Calculations on KGa2F7 (space group Cmmm) (on the lattice of KSc2F7) with DFT-PBEsol yield a static dielectric constant ε_0 of 28.3.

Calculations on PdSrF6 (space group No. 225) (under biaxial strain of +3% in the (001) plane, other dimensions fixed) with DFT (r2SCAN) yield a static dielectric constant ε_0 of 5.1.

With DFT-PBEsol, we obtain for AuBa2P (space group No. 225) (remark: doubtful) a static dielectric constant ε_0 of 38.9.

Calculations on Ti3PbBaO8 (space group No. 8) with DFT-PBEsol yield a static dielectric constant ε_0 of 53.7.

Calculations on La4S2TeSeH4 (space group C2/m) (+1.6% biaxial strain in the (001) plane) with DFT (r2SCAN) yield a static dielectric constant ε_0 of 16.1.

With DFT (r2SCAN), we obtain for AgKF6 (space group No. 166) (under 6 GPa) a static dielectric constant ε_0 of 4.7.

Calculations on InYGe2O7 (space group No. 5) (under biaxial strain of +2% in the (001) plane) with DFT (r2SCAN) yield a static dielectric constant ε_0 of 10.3.

Calculations on ZnTiF6 (zinc hexafluorotitanate) (space group No. 225) with r2SCAN+D3(BJ) yield a static dielectric constant ε_0 of 7.7.

Calculations on Ga2Se2Te (space group I41md) (-1% uniaxial strain along [001]) with DFT-PBEsol yield a static dielectric constant ε_0 of 10.1.

With r2SCAN+D3(BJ)-ATM, we obtain for InCdRbF6 (space group No. 149) a static dielectric constant ε_0 of 5.1.

With DFT (r2SCAN), we obtain for PtCs2Cl2Br2 (space group No. 25) a static dielectric constant ε_0 of 4.8.

Calculations on GeO2 (space group C2/m) with DFT (r2SCAN) yield a static dielectric constant ε_0 of 10.9. In the lab, GeO2 (phase not stated) shows a static permittivity of 7.44 (in the basal plane, 298 K, infrared).

Calculations on Li2TiSe3 (space group Imm2) with DFT-PBEsol yield a static dielectric constant ε_0 of 8.7.

Calculations on ZnMg3Cd2S6 (space group No. 8) with DFT-PBEsol yield a static dielectric constant ε_0 of 8.0.

With DFT-PBEsol, we obtain for Ba2CaWO6 (barium calcium tungstate) (space group No. 12) (under uniaxial strain of +2% in the [001] direction, other dimensions fixed) a static dielectric constant ε_0 of 30.2.

With r2SCAN+D3(BJ), we obtain for NaHClBr (space group No. 8) (under biaxial strain of +0.75% in the (100) plane) a static dielectric constant ε_0 of 7.3.

Calculations on Mg4STe3 (space group No. 8) (under biaxial strain of -2% in the (001) plane) with DFT (r2SCAN) yield a static dielectric constant ε_0 of 7.2.

Calculations on Zn5MgO6 (space group No. 156) with DFT-PBEsol (remark: doubtful) yield a static dielectric constant ε_0 of 9.3.

Calculations on ilmenite-type LiNbO3 (space group R-3) (+1% biaxial strain in the (0001) plane) with r2SCAN+D3(BJ)-ATM yield a static dielectric constant ε_0 of 22.3. As measured, unstrained LiNbO3 (R3c) has a static permittivity of 28 (single crystal, 298 K, component along modulating field).

With DFT (r2SCAN), we obtain for SnO2 (tin dioxide) (space group No. 61) a static dielectric constant ε_0 of 10.2. Experiment gives SnO2 (P42/mnm) a static permittivity of 9 (ceramic).

With DFT-PBEsol, we obtain for SnGa2MgN4 (space group No. 121) (remark: doubtful) a static dielectric constant ε_0 of 10.9.

With DFT-PBEsol, we obtain for Ga2Na2OSe3 (space group No. 5) (under uniaxial strain of -1% in the [010] direction) a static dielectric constant ε_0 of 10.6.

Calculations on La2MgSiO6 (space group No. 87) with DFT-PBEsol yield a static dielectric constant ε_0 of 24.9.

Calculations on Rb2PN5 (space group No. 69) with DFT (r2SCAN) yield a static dielectric constant ε_0 of 6.1.